Simulation summary

## tetragonal Cu2MgGeSe4 in I-42m, tetragonal
the study of doping limits (r2SCAN+rVV10, against HSE06's band edges) results
n-type doping limit (E_CBM − EF): 0.589 eV
lowest Fermi level attainable by p-type doping, referenced to the VBM: 0.06 eV

## triclinic TlIn3Al8P12 in P1, triclinic
DD-RSH-CAM with spin-orbit coupling results
calculated band gap Eg: 2.4 eV

## triclinic CoIn3Al8Sb12 in P1, triclinic, (011) surface plane
r2SCAN+rVV10 results
surface energy σ: 0.8 J m-2

## orthorhombic lutetium tungstate
DFT (r2SCAN) results
atomic volume: 20 A^3/atom

## rhombohedral lanthanum tungsten nitride in R3c, rhombohedral, neutral Vac_{W} center
DFT (r2SCAN) results
vacancy-induced Δμ_tot: 0.00 Bohr magnetons

## L12 hafnium trialuminide, (111) surface plane
DFT (r2SCAN) results
surface energy σ: 1.1 J m-2

## orthorhombic La3Rh4Ge4 in Immm, orthorhombic
DFT (r2SCAN) results
atomic volume: 21 A^3/atom

## HfO2 in Pca21
DFT (r2SCAN) results
r2SCAN electronic dielectric constant: 4.70
experiment: HfO2 (phase not stated): electronic permittivity 4 (from refractive index squared)

## tetragonal tantalum orthoborate in I41/amd, tetragonal, gap: G0W0, wavelength: 589, thickness: 500
r2SCAN with independent particles and G0W0's gap, at 589 nm results
refractive index n at 589 nm (below the direct band gap): 2.10
birefringence at 589 nm (if below the direct band gap): 0.063

## hexagonal Gd2Sn in P63/mmc, hexagonal, (11-24) surface plane
DFT (r2SCAN) results
work function Φ: 3.3 eV

## orthorhombic CsBiHgTe3 in Cmcm, orthorhombic, (010) surface plane
r2SCAN+rVV10 results
remark: about 1.6 eV more on a face of like energy
E_vac − E_CBM (semilocal DFT): 2.43 eV
IE (semilocal DFT): 3.20 eV

## cubic EuCuH3 in Pm-3m, cubic
DFT (r2SCAN) results
elongation of the crystal's equilibrium form: 1
flatness of the equilibrium crystal shape: 1
weighted surface energy γ̄ (Wulff shape): 0.634 J m-2
formation energy of a 5 nm nanoparticle: -0.356 eV/atom
Wulff shape sphericity Ψ: 0.95

## monoclinic Bi3InS6 in P21/m, monoclinic, no spin
r2SCAN+rVV10 results
atomic volume: 25 A^3/atom

## rhombohedral double perovskite Ba2BiSbO6
G0W0 from r2SCAN (with r2SCAN's spin-orbit coupling added) results
calculated direct QP gap (G₀W₀+SOC): 4.14 eV
calculated G0W0+SOC direct–fundamental gap difference: 1.12 eV

## Ni2ZrAl in Fm-3m
DFT (r2SCAN) results
atomic volume: 14 A^3/atom

## triclinic Al7Ge8SbO28 in P1, triclinic
hybrid DFT (HSE06) results
formation energy from the elements: -2.2 eV/atom

## orthorhombic Mg3WN4 in Pmn21, orthorhombic
hybrid DFT (HSE06) results
calculated minimum direct band gap: 5.00 eV

## rhombohedral Sc4Te2Se in R-3m, rhombohedral, (10-14) surface plane
DFT (r2SCAN) results
surface energy σ: 0.6 J m-2

## rhombohedral Bi15Sc16RuO48 in R3, rhombohedral
DFT (r2SCAN) results
atomic volume: 14 A^3/atom

## monoclinic NaSn3Se6 in P21/m, monoclinic
DFT (r2SCAN) results
formation energy from the elements: -0.5 eV/atom

## orthorhombic Gd2Te5 in Cmcm, orthorhombic
r2SCAN+rVV10 results
calculated density: 7.57 g cm⁻³
energy above the convex hull of competing phases: -2 meV per atom
cohesive energy (E_coh): 4.24 eV/atom
density of states at the Fermi level: 0.17 per eV per atom

## rhombohedral Hf3N in R-3c, rhombohedral, Cu_{i} center
DFT (r2SCAN) results
binding energy (BE) of one additional Cu atom: -1.76 eV
excess volume of the cell with one added Cu atom over the pristine cell: 15.9 Å³
change in total cell magnetisation on addition of one copper atom: 0.00 Bohr magnetons

## monoclinic Th5PSe4 in C2/m, monoclinic
DFT (r2SCAN) results
calculated density: 9.60 g cm⁻³
energy above the convex hull of competing phases: 2 meV per atom
cohesive energy (E_coh): 6.07 eV/atom
density of states at the Fermi level: 0.68 per eV per atom

## monoclinic PbMg7Zn16S24 in Pm, monoclinic
r2SCANh results
calculated band gap Eg: 3.0 eV